First-principles data

We ran r2SCAN on cesium arsenate (space group Fmm2) and found that its ρ is 4.69 g/cm^3 and its crystal binding energy relative to isolated atoms is 3.83 eV atom⁻¹.